Computed values

With PBEsol at r²SCAN's lattice, we obtain for a Si–Ti defect pair (SiAl–TiAl) in wurtzite AlN (C1-symmetric defect with net charge -1) a minimum Si-N bond distance at the defect site of 1.692 angstrom.
Calculations on N2O adsorbed on chlorinated monoclinic HfO2(-111), with 2.3 terminal Cl and 6.9 bridging Cl per nm² (coverage 0.76 per nm², intact) with ωB97M-V//r²SCAN+rVV10 (remark: not checked against measurements) yield an adsorption energy (negative if bound) of -0.26 eV.